1. the reaction SiH3I* → SiH3* + I* on Mo(321): harmonic transition-state theory on optB88-vdW//rev-vdW-DF2 (remark: the same calculation in rev-vdW-DF2 missed its lab check on barriers; it probably has a faster way to split; no saddle, as the path falls straight to the products; a reactant or product has no intact minimum) log10 of the reverse rate coefficient in s⁻¹ per surface site at 300 °C, for unit coverages of the reacting species -6.0